Calculated properties

HSE06 run on model 2 of the amorphous SiO2/amorphous InGaZnO4 heterostructure, added Cu atom (bonded to 2 O at 1.82 to 1.87 Å and 1 H at 2.04 Å; 4.7 Å into the amorphous InGaZnO4 from the interface) at Cu on Ga's site with added H (charge -1; 3.7 Å into the amorphous InGaZnO4 from the interface) in a stack (remark: one small model of the interface; includes a wider rearrangement of the stack; a lower structure may be missing) finished: q_IAO(Cu) in the ground state = 0.73 e